DFT results

IrLa2Pd in Amm2, No. 38 by PBEsol → compression modulus 90 GPa
Ge3S4Se4Si in P1, No. 1 by PET-OMat-S (machine-learned potential) → compression modulus 17 GPa
CdS2Te2Zn3 in R3m, No. 160 by Stillinger-Weber (force field) → compression modulus 86 GPa
AgLiO4ThTl2 in Cm, No. 8 by MACE-MPA-0 (machine-learned potential) → compression modulus 22 GPa
GeSiW in P3_212, No. 153 by HSE06 → compression modulus 222 GPa
powellite (calcium molybdate) by PBEsol → compression modulus 82 GPa; vs measured: bulk modulus = 80.17 GPa (tetragonal, single crystal, 298 K, Hill average of single-crystal constants, adiabatic, ultrasonic pulse)
As4Ba4InTl3 in Cm, No. 8 by PBEsol → compression modulus 36 GPa
Al2Cu2NbPd2Ti in P-4m2, No. 115 by PBEsol → compression modulus 170 GPa
AgB4Ba2Ir2Rh in C222, No. 21 by PET-OMat-S (machine-learned potential) → compression modulus 88 GPa
Ge5Si in P2_1, No. 4 by r2SCAN → compression modulus 67 GPa
Cl4ORh4S3 in P3m1, No. 156 by r2SCAN+rVV10 → compression modulus 41 GPa
CuGeSr2 in R3m, No. 160 by SevenNet-0 (machine-learned potential) → compression modulus 14 GPa
AgBrCl in P2_1/m, No. 11 by rVV10 → compression modulus 26 GPa
BaLa2Se6Sr in Cm, No. 8 by PBEsol → compression modulus 31 GPa
Hg4Se4TeZn in Imm2, No. 44 by MACE-MPA-0 (machine-learned potential) → compression modulus 41 GPa
Sb3Ti2Zn in P-4m2, No. 115 by PET-OMAD-S (machine-learned potential) → compression modulus 97 GPa